Relaxed structures from a DFT study of Au on W's site at the ⟨100⟩ edge dislocation in W (Im-3m)

They can include metastable forms and reference structures, such as a clean host or a free molecule. Learned potentials proposed many of the starting structures, and made any amorphous part.

The defect in the dipole's cell (AuW587), relaxed in PBEsol with the first 382 atoms held:
588
Lattice="33.445 0 0 0.0809 31.2054 2.2307 0 0 8.9226" pbc="T T T"
W 15.821 0.064 2.232
W 12.425 0.322 2.232
W 24.232 1.835 2.231
W 20.968 1.888 2.232
W 27.504 1.912 2.231
W 30.802 2.045 2.232
W 17.658 2.068 2.232
W 0.664 2.185 2.232
W 3.999 2.333 2.232
W 14.274 2.309 2.232
W 7.396 2.539 2.232
W 10.779 2.627 2.232
W 22.636 4.068 2.231
W 25.859 4.076 2.231
W 19.402 4.161 2.232
W 29.096 4.163 2.231
W 16.137 4.323 2.232
W 32.348 4.284 2.231
W 2.171 4.414 2.232
W 12.809 4.541 2.233
W 5.481 4.56 2.232
W 8.957 4.834 2.232
W 21.084 6.326 2.231
W 24.266 6.288 2.231
W 27.449 6.329 2.231
W 17.896 6.437 2.232
W 30.641 6.422 2.231
W 0.392 6.541 2.232
W 14.69 6.59 2.232
W 3.595 6.667 2.232
W 11.393 6.681 2.233
W 6.807 6.814 2.232
W 22.718 8.534 2.231
W 25.854 8.534 2.232
W 19.59 8.608 2.232
W 28.993 8.598 2.231
W 16.487 8.743 2.232
W 32.126 8.707 2.232
W 1.792 8.837 2.232
W 13.454 8.913 2.232
W 4.85 8.987 2.232
W 7.802 9.185 2.233
W 10.563 9.183 2.232
W 21.205 10.814 2.231
W 24.3 10.77 2.231
W 27.401 10.803 2.231
W 18.135 10.932 2.232
W 30.495 10.9 2.231
W 0.12 11.032 2.232
W 15.109 11.109 2.232
W 3.159 11.185 2.232
W 12.132 11.34 2.232
W 6.156 11.366 2.233
W 9.147 11.52 2.232
W 22.769 13.034 2.231
W 25.846 13.027 2.231
W 19.71 13.134 2.232
W 28.918 13.105 2.231
W 31.969 13.237 2.232
W 16.683 13.304 2.232
W 13.679 13.516 2.232
W 21.245 15.331 2.231
W 24.306 15.262 2.231
W 27.367 15.314 2.231
W 30.408 15.446 2.232
W 18.22 15.505 2.232
W 15.21 15.702 2.232
W 22.773 17.513 2.232
W 25.827 17.508 2.231
W 28.854 17.647 2.232
W 19.751 17.691 2.232
W 16.747 17.902 2.232
W 24.283 19.686 2.232
W 27.274 19.84 2.231
W 21.297 19.866 2.232
W 18.321 20.097 2.232
W 22.867 22.024 2.232
W 25.628 22.022 2.231
W 19.975 22.294 2.232
W 16.943 22.464 2.232
W 26.622 24.393 2.232
W 22.036 24.525 2.231
W 18.74 24.617 2.232
W 24.471 26.372 2.232
W 27.949 26.646 2.232
W 20.621 26.665 2.232
W 17.293 26.883 2.232
W 22.651 28.58 2.232
W 26.033 28.667 2.232
W 19.156 28.898 2.232
W 29.43 28.874 2.232
W 15.771 29.138 2.232
W 24.314 30.817 2.231
W 21.004 30.885 2.232
W 27.634 30.936 2.232
W 17.608 31.142 2.232
W 30.98 31.095 2.232
W 14.101 0.205 4.463
W 22.601 1.844 4.462
W 25.863 1.861 4.462
W 19.317 1.969 4.462
W 29.15 1.976 4.462
W 32.454 2.115 4.462
W 15.971 2.182 4.463
W 2.324 2.257 4.463
W 5.684 2.424 4.463
W 12.457 2.529 4.462
W 9.075 2.605 4.463
W 21.022 4.102 4.462
W 24.245 4.059 4.462
W 27.475 4.113 4.462
W 17.77 4.238 4.462
W 30.719 4.221 4.462
W 0.532 4.348 4.462
W 14.488 4.428 4.463
W 3.808 4.481 4.462
W 7.179 4.674 4.463
W 10.594 4.912 4.462
W 22.674 6.297 4.462
W 25.855 6.3 4.462
W 19.489 6.374 4.462
W 29.042 6.37 4.462
W 16.29 6.512 4.463
W 32.237 6.48 4.462
W 1.988 6.603 4.462
W 5.187 6.731 4.463
W 13.061 6.655 4.463
W 8.479 6.904 4.462
W 24.284 8.525 4.462
W 21.151 8.563 4.462
W 27.423 8.559 4.462
W 30.56 8.65 4.462
W 18.032 8.67 4.462
W 0.24 8.77 4.463
W 14.951 8.826 4.463
W 3.329 8.908 4.463
W 11.968 9.009 4.462
W 6.335 9.067 4.464
W 9.197 9.36 4.463
W 22.75 10.782 4.462
W 25.85 10.777 4.462
W 28.95 10.845 4.462
W 19.666 10.865 4.462
W 16.614 11.014 4.463
W 32.033 10.962 4.462
W 1.644 11.107 4.463
W 13.614 11.212 4.463
W 4.661 11.273 4.463
W 7.637 11.475 4.463
W 10.658 11.481 4.463
W 24.307 13.019 4.462
W 21.236 13.073 4.462
W 27.384 13.057 4.462
W 18.192 13.211 4.462
W 30.446 13.166 4.462
W 0.043 13.313 4.463
W 15.179 13.408 4.463
W 12.176 13.619 4.463
W 22.773 15.28 4.462
W 25.84 15.273 4.462
W 19.729 15.409 4.462
W 28.889 15.375 4.462
W 16.715 15.603 4.463
W 24.299 17.484 4.462
W 21.254 17.587 4.462
W 27.344 17.567 4.462
W 18.251 17.799 4.463
W 22.772 19.725 4.462
W 25.793 19.731 4.462
W 28.769 19.934 4.463
W 19.815 19.994 4.463
W 16.815 20.193 4.462
W 24.233 21.846 4.462
W 27.095 22.14 4.462
W 21.462 22.197 4.463
W 18.479 22.38 4.463
W 24.951 24.303 4.463
W 28.242 24.476 4.462
W 20.368 24.551 4.462
W 17.139 24.695 4.463
W 22.834 26.295 4.463
W 26.25 26.533 4.463
W 18.942 26.778 4.462
W 24.354 28.601 4.462
W 20.972 28.678 4.463
W 27.746 28.783 4.462
W 17.459 29.025 4.463
W 22.663 30.819 4.462
W 25.969 30.86 4.463
W 19.329 31.001 4.462
W 29.31 31.017 4.463
W 15.821 0.064 6.694
W 12.425 0.322 6.694
W 24.232 1.835 6.693
W 20.968 1.888 6.693
W 27.504 1.912 6.693
W 30.802 2.045 6.693
W 17.658 2.068 6.693
W 0.664 2.185 6.693
W 3.999 2.333 6.693
W 14.274 2.309 6.694
W 7.396 2.539 6.694
W 10.779 2.627 6.694
W 22.636 4.068 6.693
W 25.859 4.076 6.693
W 19.402 4.161 6.693
W 29.096 4.163 6.693
W 16.137 4.323 6.693
W 32.348 4.284 6.693
W 2.171 4.414 6.693
W 12.809 4.541 6.694
W 5.481 4.56 6.694
W 8.957 4.834 6.694
W 21.084 6.326 6.693
W 24.266 6.288 6.693
W 27.449 6.329 6.693
W 17.896 6.437 6.693
W 30.641 6.422 6.693
W 0.392 6.541 6.693
W 14.69 6.59 6.693
W 3.595 6.667 6.693
W 11.393 6.681 6.694
W 6.807 6.814 6.693
W 22.718 8.534 6.693
W 25.854 8.534 6.693
W 19.59 8.608 6.693
W 28.993 8.598 6.693
W 16.487 8.743 6.693
W 32.126 8.707 6.693
W 1.792 8.837 6.693
W 13.454 8.913 6.693
W 4.85 8.987 6.694
W 7.802 9.185 6.694
W 10.563 9.183 6.694
W 21.205 10.814 6.693
W 24.3 10.77 6.692
W 27.401 10.803 6.693
W 18.135 10.932 6.693
W 30.495 10.9 6.693
W 0.12 11.032 6.693
W 15.109 11.109 6.693
W 3.159 11.185 6.693
W 12.132 11.34 6.693
W 6.156 11.366 6.694
W 9.147 11.52 6.694
W 22.769 13.034 6.693
W 25.846 13.027 6.693
W 19.71 13.134 6.693
W 28.918 13.105 6.693
W 31.969 13.237 6.693
W 16.683 13.304 6.693
W 13.679 13.516 6.694
W 21.245 15.331 6.693
W 24.306 15.262 6.693
W 27.367 15.314 6.692
W 30.408 15.446 6.693
W 18.22 15.505 6.693
W 15.21 15.702 6.693
W 22.773 17.513 6.693
W 25.827 17.508 6.693
W 28.854 17.647 6.693
W 19.751 17.691 6.693
W 16.747 17.902 6.693
W 24.283 19.686 6.693
W 27.274 19.84 6.693
W 21.297 19.866 6.693
W 18.321 20.097 6.693
W 22.867 22.024 6.693
W 25.628 22.022 6.692
W 19.975 22.294 6.693
W 16.943 22.464 6.693
W 26.622 24.393 6.693
W 22.036 24.525 6.692
W 18.74 24.617 6.693
W 24.471 26.372 6.693
W 27.949 26.646 6.693
W 20.621 26.665 6.693
W 17.293 26.883 6.693
W 22.651 28.58 6.693
W 26.033 28.667 6.693
W 19.156 28.898 6.693
W 29.43 28.874 6.694
W 15.771 29.138 6.694
W 24.314 30.817 6.693
W 21.004 30.885 6.693
W 27.634 30.936 6.693
W 17.608 31.142 6.693
W 30.98 31.095 6.693
W 14.101 0.205 8.925
W 22.601 1.844 8.924
W 25.863 1.861 8.924
W 19.317 1.969 8.924
W 29.15 1.976 8.924
W 32.454 2.115 8.924
W 15.971 2.182 8.924
W 2.324 2.257 8.924
W 5.684 2.424 8.925
W 12.457 2.529 8.924
W 9.075 2.605 8.925
W 21.022 4.102 8.924
W 24.245 4.059 8.924
W 27.475 4.113 8.924
W 17.77 4.238 8.924
W 30.719 4.221 8.924
W 0.532 4.348 8.924
W 14.488 4.428 8.925
W 3.808 4.481 8.924
W 7.179 4.674 8.924
W 10.594 4.912 8.924
W 22.674 6.297 8.924
W 25.855 6.3 8.924
W 19.489 6.374 8.924
W 29.042 6.37 8.923
W 16.29 6.512 8.924
W 32.237 6.48 8.924
W 1.988 6.603 8.924
W 5.187 6.731 8.925
W 13.061 6.655 8.925
W 8.479 6.904 8.924
W 24.284 8.525 8.924
W 21.151 8.563 8.924
W 27.423 8.559 8.924
W 30.56 8.65 8.924
W 18.032 8.67 8.924
W 0.24 8.77 8.924
W 14.951 8.826 8.924
W 3.329 8.908 8.924
W 11.968 9.009 8.924
W 6.335 9.067 8.925
W 9.196 9.36 8.925
W 22.75 10.782 8.924
W 25.85 10.777 8.924
W 28.95 10.845 8.924
W 19.666 10.865 8.924
W 16.614 11.014 8.925
W 32.033 10.962 8.924
W 1.644 11.107 8.925
W 13.614 11.212 8.924
W 4.661 11.273 8.925
W 7.637 11.475 8.925
W 10.658 11.481 8.925
W 24.307 13.019 8.924
W 21.236 13.073 8.924
W 27.384 13.057 8.924
W 18.192 13.211 8.924
W 30.446 13.166 8.924
W 0.043 13.313 8.925
W 15.179 13.408 8.924
W 12.176 13.619 8.925
W 22.773 15.28 8.924
W 25.84 15.273 8.924
W 19.729 15.409 8.924
W 28.889 15.375 8.924
W 16.715 15.603 8.924
W 24.299 17.484 8.923
W 21.254 17.587 8.923
W 27.344 17.567 8.923
W 18.251 17.799 8.923
W 22.772 19.725 8.923
W 25.793 19.731 8.923
W 28.769 19.934 8.923
W 19.815 19.994 8.923
W 16.815 20.193 8.923
W 24.233 21.846 8.923
W 27.095 22.14 8.923
W 21.462 22.197 8.924
W 18.479 22.38 8.923
W 24.951 24.303 8.924
W 28.242 24.476 8.923
W 20.368 24.551 8.923
W 17.139 24.695 8.923
W 22.834 26.295 8.924
W 26.25 26.533 8.923
W 18.942 26.778 8.923
W 24.354 28.601 8.923
W 20.972 28.678 8.924
W 27.746 28.783 8.923
W 17.459 29.025 8.923
W 22.663 30.819 8.923
W 25.969 30.86 8.923
W 19.329 31.001 8.923
W 29.31 31.017 8.923
W 2.448 0.114 2.232
W 5.795 0.271 2.232
W 9.116 0.391 2.233
W 1.558 13.392 2.232
W 4.576 13.559 2.233
W 7.603 13.698 2.233
W 10.657 13.694 2.232
W 33.436 15.603 2.231
W 3.02 15.758 2.233
W 6.062 15.892 2.231
W 9.125 15.942 2.233
W 12.185 15.874 2.232
W 31.872 17.814 2.232
W 1.46 17.97 2.231
W 4.512 18.097 2.23
W 13.719 18.073 2.232
W 7.583 18.174 2.229
W 10.66 18.173 2.232
W 30.27 20.022 2.231
W 33.309 20.174 2.233
W 2.933 20.303 2.231
W 15.295 20.275 2.231
W 6.028 20.42 2.248
W 9.131 20.434 2.231
W 12.225 20.393 2.234
W 28.579 22.219 2.233
W 31.636 22.37 2.231
W 1.298 22.499 2.235
W 4.409 22.609 2.187
W 13.84 22.599 2.231
W 7.601 22.674 2.187
W 10.716 22.673 2.235
W 29.833 24.541 2.231
W 33.036 24.666 2.233
W 2.783 24.787 2.231
W 15.534 24.769 2.231
W 9.168 24.923 2.231
W 12.347 24.881 2.233
W 31.258 26.793 2.232
W 1.081 26.923 2.231
W 4.333 27.05 2.228
W 14.027 27.046 2.232
W 7.571 27.137 2.229
W 10.794 27.139 2.231
W 32.763 29.024 2.231
W 2.626 29.164 2.232
W 5.925 29.295 2.23
W 12.463 29.32 2.232
W 9.198 29.373 2.232
W 5.979 24.858 2.255
W 0.782 0.037 4.463
W 4.119 0.19 4.462
W 7.46 0.346 4.462
W 10.766 0.388 4.464
W 3.068 13.473 4.463
W 6.086 13.639 4.463
W 9.131 13.721 4.463
W 31.922 15.524 4.463
W 1.505 15.681 4.463
W 4.541 15.83 4.463
W 13.701 15.798 4.463
W 7.59 15.932 4.463
W 10.658 15.924 4.463
W 30.361 17.733 4.462
W 33.385 17.892 4.462
W 2.978 18.028 4.463
W 15.238 17.996 4.462
W 6.045 18.14 4.463
W 12.195 18.132 4.463
W 9.129 18.176 4.463
W 31.785 20.101 4.462
W 1.396 20.242 4.463
W 4.463 20.323 4.463
W 13.764 20.343 4.462
W 7.599 20.388 4.463
W 10.68 20.423 4.463
W 30.103 22.298 4.462
W 33.203 22.437 4.462
W 15.396 22.537 4.463
W 2.904 22.557 4.463
W 12.265 22.643 4.463
Au 6.005 22.67 4.462
W 9.109 22.679 4.463
W 31.44 24.603 4.463
W 1.188 24.728 4.463
W 13.94 24.833 4.462
W 4.35 24.885 4.464
W 10.759 24.911 4.463
W 7.605 24.952 4.463
W 29.621 26.726 4.462
W 32.896 26.86 4.463
W 2.698 26.998 4.463
W 15.66 26.969 4.463
W 5.955 27.101 4.463
W 12.409 27.106 4.463
W 9.194 27.161 4.463
W 31.105 28.95 4.462
W 0.972 29.094 4.463
W 4.279 29.232 4.462
W 14.112 29.237 4.463
W 7.565 29.347 4.463
W 10.83 29.366 4.463
W 32.647 31.171 4.462
W 2.45 0.112 6.693
W 5.795 0.271 6.694
W 9.114 0.389 6.694
W 1.558 13.392 6.694
W 4.576 13.559 6.693
W 7.603 13.698 6.694
W 10.657 13.694 6.694
W 33.436 15.603 6.694
W 3.021 15.758 6.693
W 6.063 15.892 6.696
W 9.125 15.942 6.693
W 12.185 15.874 6.694
W 31.872 17.814 6.693
W 1.46 17.97 6.694
W 4.512 18.097 6.696
W 13.719 18.073 6.693
W 7.582 18.174 6.696
W 10.66 18.173 6.694
W 30.27 20.022 6.693
W 33.309 20.174 6.691
W 2.933 20.303 6.695
W 15.295 20.275 6.694
W 6.028 20.42 6.679
W 9.132 20.433 6.695
W 12.225 20.393 6.692
W 28.579 22.219 6.692
W 31.636 22.37 6.694
W 1.298 22.499 6.69
W 4.411 22.608 6.738
W 13.84 22.599 6.694
W 7.601 22.673 6.738
W 10.716 22.673 6.69
W 29.833 24.541 6.694
W 33.035 24.666 6.692
W 2.783 24.787 6.695
W 15.534 24.769 6.694
W 5.979 24.858 6.671
W 9.169 24.923 6.695
W 12.347 24.881 6.693
W 31.258 26.793 6.693
W 1.081 26.923 6.695
W 14.027 27.046 6.693
W 4.333 27.051 6.698
W 7.571 27.137 6.697
W 10.794 27.139 6.695
W 32.763 29.023 6.694
W 2.626 29.164 6.693
W 5.925 29.295 6.696
W 12.463 29.32 6.694
W 9.198 29.373 6.694
W 0.782 0.037 8.923
W 4.119 0.19 8.924
W 7.46 0.346 8.925
W 10.766 0.388 8.924
W 3.068 13.475 8.924
W 6.086 13.638 8.925
W 9.13 13.723 8.925
W 31.922 15.523 8.924
W 1.506 15.683 8.924
W 4.54 15.83 8.924
W 13.701 15.797 8.924
W 7.589 15.933 8.924
W 10.657 15.927 8.924
W 30.361 17.731 8.924
W 33.386 17.894 8.924
W 2.984 18.038 8.924
W 15.238 17.995 8.924
W 12.195 18.133 8.924
W 6.046 18.162 8.925
W 9.123 18.186 8.924
W 31.786 20.099 8.924
W 1.396 20.244 8.924
W 13.762 20.342 8.924
W 4.479 20.353 8.924
W 7.579 20.421 8.924
W 10.679 20.424 8.924
W 30.1 22.299 8.924
W 33.187 22.437 8.924
W 15.398 22.537 8.924
W 2.853 22.556 8.924
W 6.006 22.647 8.924
W 12.281 22.644 8.924
W 9.16 22.682 8.923
W 31.441 24.604 8.924
W 1.192 24.727 8.924
W 4.387 24.846 8.924
W 13.939 24.834 8.924
W 7.572 24.914 8.924
W 10.755 24.91 8.924
W 29.62 26.727 8.924
W 32.896 26.86 8.924
W 2.71 26.987 8.924
W 15.66 26.969 8.924
W 5.954 27.08 8.924
W 9.184 27.15 8.924
W 12.409 27.105 8.924
W 31.104 28.951 8.924
W 0.974 29.092 8.924
W 4.28 29.234 8.924
W 14.113 29.238 8.924
W 7.566 29.348 8.924
W 10.829 29.364 8.924
W 32.647 31.171 8.924

The defect in the perfect supercell (AuW251), relaxed in PBEsol with the first 46 atoms held:
252
Lattice="22.0824 0 0 11.0412 20.0759 0 0 0 8.9226" pbc="T T T"
W 11.041 2.231 0
W 11.041 6.692 0
W 6.309 8.923 0
W 9.464 8.923 0
W 12.619 8.923 0
W 15.773 8.923 0
W 20.505 11.153 0
W 23.66 11.153 0
W 22.082 13.384 0
W 22.082 17.845 0
W 11.041 0 2.231
W 11.041 4.461 2.231
W 9.464 6.692 2.231
W 12.619 6.692 2.231
W 7.887 8.923 2.231
W 11.041 8.923 2.231
W 14.196 8.923 2.231
W 18.928 11.153 2.231
W 22.082 11.153 2.231
W 25.237 11.153 2.231
W 20.505 13.384 2.231
W 23.66 13.384 2.231
W 22.082 15.615 2.231
W 11.041 2.231 4.461
W 11.041 6.692 4.461
W 6.309 8.923 4.461
W 9.464 8.923 4.461
W 12.619 8.923 4.461
W 15.773 8.923 4.461
W 20.505 11.153 4.461
W 23.66 11.153 4.461
W 22.082 13.384 4.461
W 22.082 17.845 4.461
W 11.041 0 6.692
W 11.041 4.461 6.692
W 9.464 6.692 6.692
W 12.619 6.692 6.692
W 7.887 8.923 6.692
W 11.041 8.923 6.692
W 14.196 8.923 6.692
W 18.928 11.153 6.692
W 22.082 11.153 6.692
W 25.237 11.153 6.692
W 20.505 13.384 6.692
W 23.66 13.384 6.692
W 22.082 15.615 6.692
W 12.619 0 0.001
W 15.783 0 0.001
W 18.956 -0.001 0.001
W 4.736 2.233 0
W 7.887 2.23 0
W 14.195 2.229 0
W 17.348 2.231 -0.001
W 1.606 2.275 0.002
W 3.162 4.473 -0.001
W 6.311 4.464 0
W 9.464 4.462 0
W 12.618 4.461 0
W 15.772 4.463 0
W 18.92 4.474 0
W 22.082 4.468 0
W 4.733 6.695 0.001
W 7.887 6.692 0
W 14.196 6.692 0
W 17.348 6.694 0
W 20.505 6.692 0
W 23.658 6.692 0
W 18.927 8.924 -0.001
W 22.082 8.924 0
W 25.238 8.924 0
W 7.886 11.152 0
W 11.041 11.152 0
W 14.196 11.152 0
W 17.35 11.152 0
W 26.814 11.154 0.001
W 9.466 13.384 0
W 12.619 13.385 0
W 15.775 13.382 0
W 18.928 13.384 0
W 25.237 13.384 0
W 28.391 13.382 0
W 11.042 15.609 -0.001
W 14.204 15.602 -0.001
W 17.352 15.613 -0.001
W 20.505 15.615 0
W 23.659 15.614 0
W 26.812 15.612 0
W 29.961 15.603 0
W 12.648 17.806 0.002
W 15.776 17.845 0
W 18.928 17.846 0
W 25.236 17.846 -0.001
W 4.738 0 2.227
W 7.888 0 2.231
W 14.194 0 2.232
W 17.343 -0.001 2.228
W 3.16 2.235 2.232
W 6.311 2.231 2.229
W 9.464 2.231 2.231
W 12.618 2.231 2.231
W 15.772 2.231 2.23
W 18.924 2.235 2.233
W 22.082 2.211 2.211
W 4.733 4.462 2.232
W 7.887 4.462 2.231
W 14.196 4.461 2.23
W 17.35 4.461 2.231
W 20.505 4.464 2.234
W 23.659 4.466 2.234
W 6.311 6.694 2.231
W 15.772 6.694 2.231
W 18.926 6.694 2.23
W 22.082 6.692 2.233
W 25.238 6.694 2.23
W 17.351 8.922 2.231
W 20.505 8.922 2.23
W 23.659 8.922 2.23
W 26.814 8.923 2.232
W 6.31 11.154 2.231
W 9.465 11.154 2.23
W 12.619 11.154 2.23
W 15.773 11.154 2.231
W 7.886 13.383 2.231
W 11.042 13.384 2.232
W 14.197 13.383 2.23
W 17.352 13.382 2.231
W 26.813 13.383 2.232
W 9.464 15.611 2.234
W 12.618 15.613 2.233
W 15.774 15.615 2.231
W 18.928 15.614 2.231
W 25.236 15.615 2.23
W 28.391 15.615 2.232
W 14.201 17.843 2.232
W 17.353 17.845 2.229
W 20.505 17.845 2.23
W 23.659 17.845 2.231
W 26.812 17.845 2.23
W 29.965 17.842 2.232
W 11.04 17.866 2.209
W 1.606 0.001 2.27
W 20.477 0.001 2.275
W 0 0 4.461
W 3.17 0 4.461
W 6.312 0 4.46
W 9.464 0 4.461
W 12.618 0 4.462
W 15.771 0 4.462
W 18.912 0 4.46
W 1.577 2.238 4.461
W 4.732 2.232 4.46
W 7.886 2.232 4.462
W 14.196 2.231 4.461
W 17.35 2.231 4.462
W 20.506 2.237 4.462
W 22.082 4.448 4.462
W 3.154 4.463 4.461
W 6.311 4.463 4.461
W 9.465 4.462 4.461
W 12.618 4.462 4.462
W 15.772 4.463 4.462
W 18.928 4.463 4.462
W 4.732 6.692 4.462
W 7.887 6.693 4.462
W 14.195 6.692 4.461
W 17.35 6.691 4.461
W 20.505 6.692 4.461
W 23.659 6.693 4.461
W 18.928 8.922 4.461
W 22.082 8.924 4.461
W 25.237 8.922 4.461
W 7.887 11.154 4.462
W 11.042 11.153 4.461
W 14.196 11.154 4.461
W 17.35 11.153 4.461
W 26.815 11.154 4.462
W 9.464 13.383 4.461
W 12.619 13.384 4.461
W 15.774 13.385 4.461
W 18.928 13.383 4.462
W 25.237 13.384 4.461
W 28.391 13.384 4.461
W 11.042 15.628 4.461
W 14.196 15.613 4.461
W 17.352 15.613 4.461
W 20.505 15.614 4.461
W 23.659 15.614 4.462
W 26.813 15.614 4.462
W 29.97 15.614 4.462
W 12.618 17.84 4.46
W 15.773 17.845 4.46
W 18.927 17.845 4.461
W 25.237 17.845 4.461
W 28.391 17.845 4.462
W 31.546 17.839 4.461
W 1.607 0 6.647
W 20.475 0 6.649
W 4.739 0.001 6.693
W 7.888 0 6.691
W 14.194 0 6.692
W 17.344 0 6.695
W 3.159 2.235 6.69
W 6.311 2.231 6.693
W 9.464 2.231 6.692
W 12.618 2.231 6.692
W 15.771 2.232 6.694
W 18.923 2.234 6.69
W 22.084 2.211 6.713
W 4.733 4.462 6.691
W 7.887 4.462 6.692
W 14.195 4.462 6.692
W 17.35 4.462 6.692
W 20.506 4.463 6.689
W 23.659 4.465 6.689
W 6.311 6.694 6.691
W 15.772 6.694 6.692
W 18.927 6.694 6.692
W 22.082 6.692 6.69
W 25.238 6.694 6.692
W 17.351 8.922 6.691
W 20.505 8.922 6.692
W 23.659 8.922 6.693
W 26.814 8.923 6.692
W 6.31 11.153 6.691
W 9.465 11.154 6.692
W 12.618 11.154 6.692
W 15.772 11.154 6.691
W 7.886 13.383 6.693
W 11.042 13.384 6.69
W 14.197 13.382 6.692
W 17.352 13.382 6.691
W 26.813 13.382 6.692
W 9.465 15.611 6.688
W 12.619 15.613 6.688
W 15.774 15.615 6.691
W 18.927 15.615 6.692
W 25.236 15.614 6.692
W 28.391 15.614 6.691
W 14.2 17.842 6.689
W 17.352 17.845 6.692
W 20.505 17.845 6.691
W 23.659 17.846 6.692
W 26.812 17.845 6.694
W 29.964 17.842 6.69
W 11.041 17.866 6.712
W 3.126 0.001 8.921
W 6.299 0 8.921
W 9.463 0 8.921
W 20.478 2.27 8.921
W 28.387 17.843 8.922
W 31.517 17.8 8.92
Au 11.038 20.072 8.918
